quartz (silica) in P3<sub>2</sub>21, platinum substituting for silicon, charge +1, spin 1/2, about C2 symmetry, nucleus: O with 1 Si at 1.68 Å and 1 Pt at 1.83 Å, 1.83 Å from the atom with the most spin, mean of 2 alike | PBEsol on HSE06 geometries (remark: the ground state is unsure) | isotropic ¹⁷O hyperfine coupling a: 0.92 MHz | axial ¹⁷O hyperfine coupling b (A∥ = a + 2b): -16.9 MHz | quadrupole coupling eQVzz/h of ¹⁷O: -6.41 MHz | net spin on the atom (in its Voronoi cell): 0.075 electrons
near-interface O vacancy in Al<sub>2</sub>O<sub>3</sub>/GaN(0001), 0.8 Å into the amorphous Al2O3 from interface 1, the Ga face, (0001), of GaN against Al2O3, at a site bonded to 2 Al + 1 Ga, Fermi level at the VBM of GaN, against O2 molecules | HSE06 (remark: one site in one model; not checked against measurements) | formation energy (charge +1): 3.34 eV | formation energy (charge 0): 5.16 eV
gas-phase reaction WF6(PH3) → WF6 + PH3 | PBE0-D3(BJ) (remark: a ligand is only loosely held) | W-P distance to the leaving ligand in the reactant: 4.661 Å | total Wiberg-Mayer bond order to the leaving ligand: 0.00 | Bader charge on the leaving ligand in the reactant: 0.02 e | electronic dissociation energy to unrelaxed fragments: 6 kJ/mol
bare monoclinic-phase ZrO<sub>2</sub> (-111) substrate, N atom (in C9H24HfN3; bonded to 2 C and Hf, and to Zr of the surface; one of 2 alike) of the adsorbed product of the step Hf(NEtMe)4 → Hf(NEtMe)3* + NEtMe*, adsorbate coverage of 0.75 per nm² | PBEsol ΔSCF on r2SCAN+rVV10 geometries (remark: its lab check passed, but had no case like this; the product may have lower forms) | core-level N 1s binding energy (from the vacuum level of the adsorbate-free surface, calibrated to one measured line): 403.11 eV
non-crystalline Al<sub>2</sub>O<sub>3</sub> layer over a non-crystalline In<sub>3</sub>GaZn<sub>2</sub>O<sub>8</sub> underlayer, model's 15 O atoms bonded to three In and one Zn in the amorphous In3GaZn2O8 in a stack | PBEsol on HSE06 geometries (remark: atoms' shifts narrowly missed their lab check; one small model of the interface) | mean initial-state O 1s binding-energy shift (relative to the mean line inside the amorphous In3GaZn2O8): -0.01 eV | lowest initial-state O 1s binding-energy shift (relative to the mean line inside the amorphous In3GaZn2O8): -0.48 eV | highest initial-state O 1s binding-energy shift (relative to the mean line inside the amorphous In3GaZn2O8): 0.36 eV
gaseous MnCp2, name: bis(cyclopentadienyl)manganese | r2SCAN-D4//ωB97X-D3(BJ) (remark: not checked against measurements; the double hybrid and the other functionals disagree; a ground state's spin is unsure) | adiabatic electron affinity: 0.72 eV
Cu(acac)2 adsorbed on Al-terminated θ-CuAl2(001) precovered with 1.6 CH3CH(CH2)CH3 per nm², 1.83 nm² cell, acac: acetylacetonate | rev-vdW-DF2 (remark: this method missed its lab check on clean surfaces; a bond is so stretched that an adsorbate may be little more than its pieces; the layer rearranges into a lower form than its reference; a pose with a barely broken bond is lower; an adsorbed state may be short-lived; it may split as it lands) | adsorption energy (negative if bound): -4.42 eV
(Ca, V) co-doped layered hexagonal AlN with 4.17% Ca and 2.08% V on the cation sites, layers held flat, relaxed lattice parameters and positions (zero stress), one Al<sub>45</sub>Ca<sub>2</sub>VN<sub>48</sub> SQS, no configurational averaging | r²SCAN (remark: not checked against measurements) | lattice constant a: 3.322 Å | lattice constant c: 4.182 Å
reaction SrCl⁻(g) → Sr(g) + Cl⁻(g) | ωB97M-V//ωB97X-D3(BJ) (remark: not checked against measurements) | dissociation energy at 0 K: 1.74 eV
initially bare bixbyite In<sub>2</sub>O<sub>3</sub>(111) surface after replacement of 6.8 O/nm² with Cl (2 Cl per O replaced), reaction O(surface) + 2 HCl(g) → 2 Cl(surface) + H2O(g), surface area of 1.78 nm² per cell | RPA@PBEsol//r2SCAN+rVV10 (remark: not checked against measurements; a rebuilt layer, which a real surface needn't reach) | mean reaction energy (from zero up to this coverage): -1.40 eV
diamond cubic silicon in Fd-3m, calcium in an interstitial position, spin magnetic moments of 0 and 1 μB in charge states +2 and +1, respectively | r²SCAN (remark: depends on the cell's size; such values missed their lab check) | emission width at 0 K (hole capture at charge +1): 0.06 eV
threefold-coordinated N with a dangling bond (bonded to two Si and one Ga) near Si<sub>3</sub>N<sub>4</sub>/Al<sub>0.25</sub>Ga<sub>0.75</sub>N interfaces on polar Al<sub>0.25</sub>Ga<sub>0.75</sub>N faces, 1.1 Å into the amorphous Si3N4 from interface 1, the metal face, (0001), of Al0.25Ga0.75N against Si3N4, total charge 0, reaction: N-H + H′2 → N-H′ + HH′ | r²SCAN (remark: one path at one site in one model; an end point may not be fully relaxed; more than one step, with one saddle converged; not checked against measurements) | reverse barrier: 1.83 eV
the reaction Ti(N(CH3)2)* → Ti(CH3NCH2)* + H* on Si-terminated C54-TiSi2(111) | r2SCAN+rVV10//rev-vdW-DF2 (remark: the same calculation in rev-vdW-DF2 missed its lab check; the barrier may be too low, as DFT didn't follow the whole path) | activation barrier from the adsorbed reactant: 1.11 eV
Sn(OH)⁺ + Cl + 2e⁻ channel in electron ionization of gaseous SnCl(OH) | ωB97M-V//ωB97X-D3(BJ) (remark: not checked against measurements) | thermochemical threshold energy at 0 K: 10.83 eV
interstitial H near the interface of SiO<sub>2</sub> on Si<sub>0.75</sub>Ge<sub>0.25</sub>(001) strained to Si, 5.4 Å into the amorphous SiO2 from interface 1, bonded to 1 O at charge +1, bonded to 1 Si at charge -1, Fermi level at the VBM of Si0.75Ge0.25, against H2 molecules | HISS (remark: one site in one model; not checked against measurements) | formation energy (charge +1): 1.32 eV | formation energy (charge 0): 2.28 eV
amorphous InGaZnO4 of low density (5.24 g/cm³), In atom (bonded to 5 O at 2.06 to 2.27 Å) (the lower in coupling of 2 such), defect-free, quenched sample 5 | r2SCAN with semicore states (remark: such values missed their lab check, which had only other elements; a learned potential made the glass) | quadrupole coupling C_Q of ¹¹⁵In: 118 MHz
P–Ru pair (neutral atoms, isolated), spin treatment: unrestricted, state: lowest found | scalar-relativistic LDA (remark: unlike r2SCAN's) | net number of unpaired spins (0.4 Å apart): 1 | net number of unpaired spins (0.6 Å apart): 1 | net number of unpaired spins (0.7 Å apart): 1 | net number of unpaired spins (0.9 Å apart): 1 | net number of unpaired spins (2 Å apart): 1
bromine atom replacing selenium in a free-standing 2H-WSe<sub>2</sub> monolayer | HSE06 (remark: not checked against measurements) | formation energy when neutral (from solid Br and solid Se): 1.94 eV
Li–Ta pair (neutral atoms, isolated), energetically most favorable electronic state identified | scalar-relativistic r2SCAN | highest occupied orbital energy (0.125 Å apart): -4.27 eV | highest occupied orbital energy (0.15 Å apart): -5.02 eV | highest occupied orbital energy (0.2 Å apart): -5.01 eV | highest occupied orbital energy (0.25 Å apart): -5.07 eV | highest occupied orbital energy (0.3 Å apart): -5.15 eV | highest occupied orbital energy (0.35 Å apart): -5.23 eV
amorphous In-Zn-O with In:Zn = 1:5, Zn atom (bonded to 4 O; 3.00 Å from the defect) at interstitial H (charge -1; as H on metal; nearest metals Zn at 1.7 Å, Zn at 1.7 Å, In at 2.7 Å, In at 3.0 Å and Zn at 3.0 Å) | HSE06 on r2SCAN geometries (remark: such values missed their lab check; a learned potential made the glass; usually not the lowest form at this charge) | quadrupole coupling C_Q of ⁶⁷Zn: 17.8 MHz
process SeS<sub>2</sub>(g) + e⁻ → SeS(g) + S⁺(g) + 2e⁻ | PBE0-D3(BJ)//ωB97X-D3(BJ) (remark: not checked against measurements) | thermochemical threshold energy at 0 K: 12.81 eV
Al(CH3)3* + RhCl(PF3)2* → Al(CH3)3Cl* + Rh(PF3)2* on RhAl(110) (Al/Rh termination) | RPBE//rev-vdW-DF2 (remark: this method puts whole depositions too far uphill; a pose with a barely broken bond is lower) | reaction energy (each species adsorbed separately): -0.29 eV
O at the Cu(111)/B1-TaN(111) CSL interface (Ta termination), area per solute 0.72 nm², supercell with 13:9 surface cells, rotation angle 13.9°, in-plane strains in TaN of -2.3% and -2.3% | RPBE (remark: the same calculation in r2SCAN missed its lab check; an idealized interface, with no sites tried inside the TaN; the partner has distorted; the conductor would break within itself first) | Rice-Wang change in the work of separation per solute atom (negative if embrittling) (solute on the TaN fracture surface): -2.53 eV
porous organosilicate glass (SiCOH) with two methyl groups to three Si (modelled as Si27C18O45H54), one N2 molecule, at one cell's bottleneck, centred 2.98 Å from the nearest atom of the undisturbed glass, closest contact N to H 2.96 Å | r2SCAN+rVV10 (remark: not checked against measurements; the glass is a bond-switching model; what the saddle joins is unconfirmed; a lower path may be missing; the top is approximate, as no saddle converged) | barrier to permeation (highest point of the easiest path through the glass, relative to the free gas): -0.11 eV | barrier to diffusion (highest point of the easiest path through the glass, relative to the lowest site): 0.08 eV | zero-point correction to the barrier to permeation: 0.01 eV